Computed values

Compound, Case, Method, Remark, Quadrupole coupling eQVzz/h of ¹⁷O [MHz], Net spin on the atom (in its Voronoi cell) [electrons]
low quartz (SiO2), "Al_Si–Va_O center, charge 0, spin 1/2, about C1 symmetry, nucleus: O with 1 Si at 1.60 Å and 1 Al at 1.69 Å, 3.93 Å from the atom with the most spin", r2SCAN on HSE06 geometries, this charge is never the stable one, -3.77, 0.018
monoclinic HfO2, "B_Hf, charge +1, spin 1, about C1 symmetry, nucleus: O with 3 Hf at 2.08 to 2.18 Å and 1 O at 2.19 Å, 4.69 Å from the atom with the most spin", r2SCAN on HSE06 geometries, "a lower, rearranged state exists", -5.40, 0.314